Calculated properties

formula	symmetry	method	result
La5AsS5	C2/m	r2SCAN+rVV10	absorptive part of the interband relative permittivity at 3 eV 2.6; absorptive part of the interband relative permittivity at 5 eV 6.0
Ti2PdAl	P4/mmm	r²SCAN	absorptive part of the interband relative permittivity at 3 eV 14; absorptive part of the interband relative permittivity at 5 eV 7.8
PdAuSe4	C2/m	r²SCAN	absorptive part of the interband relative permittivity at 3 eV 7.8; absorptive part of the interband relative permittivity at 5 eV 3.1
ordered Rb0.5Na0.5In2	P6/mmm	r²SCAN	absorptive part of the interband relative permittivity at 0.5 eV 7.2; absorptive part of the interband relative permittivity at 0.75 eV 13; absorptive part of the interband relative permittivity at 1 eV 15; absorptive part of the interband relative permittivity at 1.25 eV 16; absorptive part of the interband relative permittivity at 1.5 eV 14; absorptive part of the interband relative permittivity at 2 eV 34
ZrAgAu	P-6m2	r²SCAN	absorptive part of the interband relative permittivity at 3 eV 9.0; absorptive part of the interband relative permittivity at 5 eV 9.1
YNi2Sn	P63/mmc	r²SCAN	absorptive part of the interband relative permittivity at 0.5 eV 42; absorptive part of the interband relative permittivity at 0.75 eV 38; absorptive part of the interband relative permittivity at 1 eV 22; absorptive part of the interband relative permittivity at 1.25 eV 20; absorptive part of the interband relative permittivity at 1.5 eV 17; absorptive part of the interband relative permittivity at 2 eV 12
YPt3Si	P4mm	r²SCAN	absorptive part of the interband relative permittivity at 0.5 eV 19; absorptive part of the interband relative permittivity at 0.75 eV 20; absorptive part of the interband relative permittivity at 1 eV 34; absorptive part of the interband relative permittivity at 1.25 eV 39; absorptive part of the interband relative permittivity at 1.5 eV 34; absorptive part of the interband relative permittivity at 2 eV 21
Ca12MgAg6	Im-3	r²SCAN	absorptive part of the interband relative permittivity at 0.5 eV 101; absorptive part of the interband relative permittivity at 0.75 eV 52; absorptive part of the interband relative permittivity at 1 eV 22; absorptive part of the interband relative permittivity at 1.25 eV 13; absorptive part of the interband relative permittivity at 1.5 eV 11; absorptive part of the interband relative permittivity at 2 eV 6.6